DFT results

## cobalt at the Σ7 (321)[-111] symmetric tilt grain boundary in body-centered cubic tungsten, 0.94 nm² per solute atom
DFT-r2SCAN results
remark: not checked against measurements
ΔE_seg,FS from substitutional bulk W, minimum-energy site on either fracture surface, negative if bound: -1.19 eV